Simulation summary

| Formula | Space group | Theory | Result |
|---|---|---|---|
| BaSrCu2O4 | P4/mmm | r2SCAN+U | number of electrons in occupied 5p states per Ba atom 5.9; centre of gravity of the occupied Ba 5p states with respect to the top of the valence band -10.97 eV; number of electrons in occupied 3d states per Cu atom 9.3; centre of gravity of the occupied Cu 3d states with respect to the top of the valence band -4.08 eV; number of electrons in occupied 2p states per O atom 5.3; centre of gravity of the occupied O 2p states with respect to the top of the valence band -2.13 eV |
| C21H17NO | P21 | r2SCAN+rVV10 | number of electrons in occupied 2p states per N atom 3.1; centre of gravity of the occupied N 2p states with respect to the top of the valence band -4.35 eV |
| olivine-type LiInSiO4 | - | r2SCAN | number of electrons in occupied 5s states per In atom 0.5; centre of gravity of the occupied In 5s states with respect to the top of the valence band -5.13 eV; number of electrons in occupied 5p states per In atom 0.7; centre of gravity of the occupied In 5p states with respect to the top of the valence band -3.41 eV; number of electrons in occupied 3p states per Si atom 0.9; centre of gravity of the occupied Si 3p states with respect to the top of the valence band -3.65 eV |
| Rh2VGe | Cmcm | r2SCAN | number of electrons in occupied 4d states per Rh atom 8.3; barycentre of the filled part of the Rh 4d band referenced to the Fermi energy -3.13 eV; number of electrons in occupied 3d states per V atom 3.7; barycentre of the filled part of the V 3d band referenced to the Fermi energy -2.11 eV; number of electrons in occupied 4s states per Ge atom 1.4; barycentre of the filled part of the Ge 4s band referenced to the Fermi energy -9.71 eV |
| ZnBe3O4 | I-42m | r2SCAN | number of electrons in occupied 3d states per Zn atom 9.9; centre of gravity of the occupied Zn 3d states with respect to the top of the valence band -4.06 eV; number of electrons in occupied 2p states per O atom 5.1; centre of gravity of the occupied O 2p states with respect to the top of the valence band -2.89 eV |
| ZrCo2SiC | Cmcm | r2SCAN | number of electrons in occupied 4d states per Zr atom 3.0; barycentre of the filled part of the Zr 4d band referenced to the Fermi energy -3.24 eV; number of electrons in occupied 3d states per Co atom 7.8; barycentre of the filled part of the Co 3d band referenced to the Fermi energy -2.65 eV; number of electrons in occupied 3p states per Si atom 3.0; barycentre of the filled part of the Si 3p band referenced to the Fermi energy -4.33 eV |
| Co3Al3Si | R-3m | r2SCAN | number of electrons in occupied 3d states per Co atom 8.1; barycentre of the filled part of the Co 3d band referenced to the Fermi energy -2.12 eV; number of electrons in occupied 3p states per Al atom 2.2; barycentre of the filled part of the Al 3p band referenced to the Fermi energy -4.38 eV; number of electrons in occupied 3p states per Si atom 2.9; barycentre of the filled part of the Si 3p band referenced to the Fermi energy -4.64 eV |
| Rb2Sc2USe6 | C2/m | r2SCAN+rVV10 | number of electrons in occupied 4p states per Se atom 4.7; centre of gravity of the occupied Se 4p states with respect to the top of the valence band -2.46 eV |
| Mg2AuGa2 | C2/m | r2SCAN | number of electrons in occupied 5d states per Au atom 9.6; barycentre of the filled part of the Au 5d band referenced to the Fermi energy -5.57 eV; number of electrons in occupied 4s states per Ga atom 1.4; barycentre of the filled part of the Ga 4s band referenced to the Fermi energy -6.45 eV; number of electrons in occupied 4p states per Ga atom 2.9; barycentre of the filled part of the Ga 4p band referenced to the Fermi energy -3.08 eV |
| CsYVBr6 | P312 | r2SCAN+U+rVV10 | number of electrons in occupied 5p states per Cs atom 6.0; centre of gravity of the occupied Cs 5p states with respect to the top of the valence band -8.01 eV; number of electrons in occupied 4d states per Y atom 1.7; number of electrons in occupied 3d states per V atom 3.6; centre of gravity of the occupied V 3d states with respect to the top of the valence band -0.73 eV; number of electrons in occupied 4p states per Br atom 5.5 |
| CuAuSb | F-43m | r2SCAN | number of electrons in occupied 5p states per Sb atom 3.6; barycentre of the filled part of the Sb 5p band referenced to the Fermi energy -3.78 eV |
| Hf2ZrTi3N6 | C2/m | r2SCAN | number of electrons in occupied 5d states per Hf atom 2.3; barycentre of the filled part of the Hf 5d band referenced to the Fermi energy -5.02 eV; number of electrons in occupied 4d states per Zr atom 2.5; barycentre of the filled part of the Zr 4d band referenced to the Fermi energy -4.57 eV; number of electrons in occupied 3d states per Ti atom 2.5; barycentre of the filled part of the Ti 3d band referenced to the Fermi energy -3.65 eV |
| La8IrAu2C | P-1 | r2SCAN | number of electrons in occupied 5d states per Au atom 9.5; barycentre of the filled part of the Au 5d band referenced to the Fermi energy -4.94 eV; number of electrons in occupied 2p states per C atom 3.1; barycentre of the filled part of the C 2p band referenced to the Fermi energy -1.93 eV |
| CaGaSn | P63/mmc | r2SCAN | number of electrons in occupied 4s states per Ga atom 1.2; barycentre of the filled part of the Ga 4s band referenced to the Fermi energy -7.15 eV; number of electrons in occupied 4p states per Ga atom 2.4; barycentre of the filled part of the Ga 4p band referenced to the Fermi energy -3.58 eV; number of electrons in occupied 5s states per Sn atom 1.4; barycentre of the filled part of the Sn 5s band referenced to the Fermi energy -7.93 eV |
| CaAuZnAl2 | I4mm | r2SCAN | number of electrons in occupied 5d states per Au atom 9.7; barycentre of the filled part of the Au 5d band referenced to the Fermi energy -5.47 eV; number of electrons in occupied 3d states per Zn atom 9.9; barycentre of the filled part of the Zn 3d band referenced to the Fermi energy -7.54 eV; number of electrons in occupied 3p states per Al atom 2.7; barycentre of the filled part of the Al 3p band referenced to the Fermi energy -3.20 eV |
| HgCd2In2Br6 | P2/m | r2SCAN+rVV10 | number of electrons in occupied 5p states per In atom 1.5; number of electrons in occupied 4p states per Br atom 5.5; barycentre of the filled part of the Br 4p band referenced to the Fermi energy -4.01 eV |